Simulation summary

formula & symmetry & system & theory & remark & substitutional energy [eV] \\
\hline
MgCd₇S₄Se₄ & P1 & substitutional Zn on the Cd site (ZnCd) (site 2 of 7), 1 in 14 & rVV10 & doubtful: it includes the strain energy of another functional's geometry & -0.22 \\
Zr₃TiSb₂As₂ & P3m1 & substitutional Hf on the Zr site (HfZr) (site 2 of 3), 1 in 12 & DFT (r2SCAN) & - & 0.43 \\
TiPt₃Te₈ & P3̄m1 & substitutional Sb on the Pt site (SbPt) (site 1 of 2), 1 in 12 & PET-OMAD-S (machine-learned potential) & doubtful: it includes the strain energy of another functional's geometry & 1.30 \\
wurtzite AlN & P63mc & Ir substituting for Al, 1 in 24 & hybrid DFT (HSE06) & doubtful: it includes the strain energy of another functional's geometry & 7.43 \\